The (110) surface of Ca2Mg3La (space group P4/mmm) (11.0 Å film) was studied in GGA-PBEsol, where its computed band gap equals 0.00 eV.

LaMgPd₂Zn (space group I4̄m2) was studied in SOGGA, where its computed band gap equals 0.00 eV.

Within GGA-PBEsol, AgCoZr₄ (space group P4/mcc) is found to have a computed band gap of 0.00 eV.

Within HSE, Np₂Rh₉Ta (space group P3̄m1) is found to have a computed band gap of 0.00 eV.

Within HSE, the (110) surface of YPtPdIn (space group F-43m) (11.8 Å film) is found to have a computed band gap of 0.00 eV.

Within LDA, a (110)-oriented surface of Ca₅Mg (space group P4/mmm) (8.4 Å film) is found to have a computed band gap of 0.00 eV.

Sn3As2S6 (space group P-3) was studied in HSE, where its computed band gap equals 0.93 eV.

A (010)-oriented surface of AlInSi₂Sr₃ (space group Imm2) (7.2 Å film) was studied in HSE, where its computed band gap equals 0.00 eV.